Computed values

[r2SCAN meta-GGA] NRuW2(10-10) surface [P6_3/mmc, #194]: vacuum work function = 4.72 eV
[r2SCAN meta-GGA] CaPdSi2Zn(213) surface [I-4m2, #119]: surface energy γ = 1.23 J m-2
[HSE06 hybrid DFT] LiMgNaS8Sn2Zn2 [P-4, #81]: calculated smallest valence-to-conduction band separation at the same k-point = 2.74 eV, calculated band gap including spin-orbit coupling = 2.72 eV
[r2SCAN meta-GGA] GdHf6NbO16 [P1, #1]: density = 9.26 g/cm3, formation energy with respect to competing phases = 43 meV atom⁻¹, cohesive energy (E_coh) = 7.58 eV per atom
[r2SCAN+rVV10] NaSbSe2 [P2_1/c, #14]: total magnetic moment per atom = 0.00 Bohr magnetons per atom
[r2SCAN meta-GGA] O4SSr [P2_1/c, #14]: density = 3.82 g/cm3, formation energy with respect to competing phases = -327 meV atom⁻¹, cohesive energy (E_coh) = 5.11 eV per atom; vs measured: O4SSr (celestine, Pnma): density 3.96 g/cm³
[B3LYP] Mg2PtO4 [Imma]: calculated band-gap energy = 3.17 eV
[r2SCAN+rVV10] In2S2Se [Cc, #9]: volume per atom = 27.0 Å³/atom